At the r²SCAN level, Na3Fe2F7 (I4/mmm) shows a largest atomic spin magnetic moment of 3.650 μ_B.
At the r²SCAN level, SrInNiO4 (Pnma) shows a largest atomic spin magnetic moment of 1.930 μ_B.
According to PBE+U, SrCoF5 (C2/c) has a largest atomic spin magnetic moment of 3.260 μ_B.
At the HSE06 level, a two-dimensional (2D) nanosheet of NiCl2 shows a largest atomic spin magnetic moment of 1.642 μ_B.